First-principles data

hybrid DFT (HSE06) run on tetragonal Cs3MgH5 (I4/mcm), (101)-oriented surface, outermost layer half a layer of H, subsurface H and Cs, from the bulk band edges finished: electron affinity = 0.82 eV
r2SCAN with HSE06 band edges run on CaCuSb (P63/mmc), Sb vacancy, in the growth that favours it most (remark: further charges may be stable) finished: formation energy with Fermi level at valence band top (charge -1) = 1.77 eV, formation energy with Fermi level at valence band top (charge -2) = 1.94 eV, formation energy with Fermi level at valence band top (charge -3) = 2.63 eV
r2SCAN with HSE06 band edges run on monoclinic Cu2B2SeS3 (C2), sulfur-on-selenium antisite defect, growth conditions most conducive to defect formation (remark: Its formation energy is below zero at every Fermi level, so either the crystal takes up this defect in bulk, or a competing phase that would limit it isn't listed) finished: formation energy with Fermi level at valence band top (charge 0) = -0.11 eV, formation energy with Fermi level at valence band top (charge -1) = 2.93 eV, formation energy with Fermi level at valence band top (charge -2) = 5.46 eV
DFT (r2SCAN) run on Cu0.746Pd0.254 (Fm-3m), random mixed crystal finished: volume = 12.4 Å³ per atom
DFT (r2SCAN) run on orthorhombic MgScRhO4 (Imma), (110)-oriented surface, outermost layer half a layer of Mg, subsurface 2 O, from the bulk band edges finished: electron affinity = 2.96 eV
hybrid DFT (HSE06) run on bixbyite In2O3 (Ia-3), Ga on In's site next to interstitial F (remark: Ga_In–F_i(+1) can rearrange into a lower defect; Ga_In–F_i(+1) is lower with its parts further apart; Ga_In–F_i can rearrange into a lower defect; F_i(+1) can rearrange into a lower defect; F_i can rearrange into a lower defect) finished: binding energy (positive if they attract) (Ga_In(0) + F_i(+1) → Ga_In–F_i(+1)) = 0.39 eV
hybrid DFT (HSE06) run on antarcticite (CaCl2·6H2O), (10-11)-oriented surface, outermost layer H, subsurface O (out of HO2), H and Cl, from the bulk band edges finished: ionization potential = 7.97 eV
hybrid DFT (HSE06) run on alpha-Bi2O2(SeO3) (Aem2), zirconium incorporated on the bismuth sublattice, 8d site (0.11, 0.09, 0.47) (remark: further charges may be stable) finished: transition level above valence band (+1/0) = 3.05 eV, transition level below conduction band (+1/0) = 1.01 eV